Y2ZnGeO6 (R-3, No. 148) by HSE06 -> calculated band gap E_g 5.61 eV
SnCuRhMg (F-43m, No. 216) by BEEF-vdW -> calculated band gap E_g 0.00 eV
CuPt2Mo4Nb (P-4m2, No. 115) by HSE06 -> calculated band gap E_g 0.00 eV
Heusler HfPd2Sn (Fm-3m), +0.8% biaxial strain in the (001) plane by PBEsol -> calculated band gap E_g 0.00 eV
ordered Sr0.75Ca0.25S (Cmmm, No. 65) by HSE06 -> calculated band gap E_g 3.43 eV
TaNbZn2 (P4/mmm) by HSE12s -> calculated band gap E_g 0.00 eV
BiSrS2Cl (C2/m, No. 12) by evGW0@r²SCAN -> calculated band gap E_g 3.24 eV
IrCaP (P-6m2, No. 187) by HSE06 -> calculated band gap E_g 0.00 eV
BF2 (P2_1/c, No. 14), external pressure of 1 GPa by rVV10 -> calculated band gap E_g 4.84 eV
zinc-blende magnesium selenide (F-43m, No. 216) by LDA -> calculated band gap E_g 2.56 eV; vs experiment: band gap = 4.05 eV (zinc blende, 300 K)
GaZnNi (Pmmm, No. 47) by LDA -> calculated band gap E_g 0.00 eV
TlRb2Gd3S6 (C2/m, No. 12) by HSE06 -> calculated band gap E_g 2.90 eV
Ba3PCl3 (Pm-3m, No. 221) by TPSSh -> calculated band gap E_g 1.64 eV
Sr5BaSSe3Te2 (Cm, No. 8) by evGW0@r²SCAN -> calculated band gap E_g 3.21 eV
ordered Sn0.5Ge0.5 (Imm2, No. 44), [010], [100] shear strain component = +1.12% by WC -> calculated band gap E_g 0.00 eV
Pt3Y2Si (R-3m, No. 166) by HSE12s -> calculated band gap E_g 0.00 eV
IrRuTi4Si4 (C2/m, No. 12) by HSE06 -> calculated band gap E_g 0.00 eV
ZrTiPd2Cu2In2 (P-4m2) by PBEsol -> calculated band gap E_g 0.00 eV
CdMg3Ca2Sb4 (Cm, No. 8) by HSE06@PBE -> calculated band gap E_g 1.17 eV
manganese metasilicate (Pmma, No. 51) by B1WC (remark: not the ground state) -> calculated band gap E_g 2.25 eV
NiVZrSi3 (Amm2, No. 38) by MS-B86bl -> calculated band gap E_g 0.00 eV
CdZnBe2Se4 (Pc, No. 7) by B3LYP -> calculated band gap E_g 3.58 eV
InY3N (Pm-3m, No. 221) by r2SCAN -> calculated band gap E_g 0.00 eV
K2PbSSe (P21/m) by r²SCANh+SOC -> calculated band gap E_g 1.73 eV